Calculated properties

Compound, Case, Theory, Remark, Result
"Ta(NtBu)(NEt2)3 adsorbed on bare NiSi(010), in the setting Pnma, whose b is the shortest axis", "coverage 0.44 per nm², intact", rev-vdW-DF2, "the thin slab distorts; the surface is metastable, as it has a lower form", d_min(N_ads-Si_surf) 1.95 angstrom
surface-bound N atom on Si-terminated CoSi2(111), -, rev-vdW-DF2, the surface itself rearranges, "d_min(N–Si), adsorbate N to surface Si 1.71 angstrom; d_min(N–Co), adsorbate N to surface Co 1.86 angstrom"
"CH3NH/C54-TiSi2(131) (Si/Ti-terminated, axis convention a < b < c)", -, rev-vdW-DF2, -, "d_min(N–Si), adsorbate N to surface Si 1.87 angstrom; d_min(N–Ti), adsorbate N to surface Ti 2.21 angstrom; C-H bond length of the adsorbed species 1.10 angstrom; C-N bond length of the adsorbed species 1.48 angstrom; N-H bond length of the adsorbed species 1.03 angstrom"
adsorbed SiH2N(CH3)2 on the Si-terminated (011) facet of IrSi (axes chosen so that b < a < c), -, rev-vdW-DF2, "some starts fell apart, so it may be short-lived", "d_min(N–Si), adsorbate N to surface Si 1.96 angstrom; d_min(Si–Ir), adsorbate Si to surface Ir 2.31 angstrom; shortest Si_ads–Si_surf distance 2.81 angstrom; d_min(H–Ir), adsorbate H to surface Ir 1.79 angstrom; C-N bond length of the adsorbed species 1.49 angstrom; N-Si bond length of the adsorbed species 1.91 angstrom"
atomic N adsorbed on amorphous SiO2 with 2.1 OSiMe3 and 2.1 OH per nm², coverage 0.69 per nm², r2SCAN+rVV10, "distant slab atoms move, so it may depend on the cell's size; one small patch, and a learned potential made the glass; the surface is metastable, as it has a lower form; at best metastable, as a reacted form is lower in r2SCAN+rVV10; a bond of the surface opens", d_min(N_ads-Si_surf) 1.77 angstrom; d_min(N_ads-O_surf) 1.37 angstrom; shortest donor-H-to-acceptor distance in O-H···N hydrogen bonds from the surface 1.76 angstrom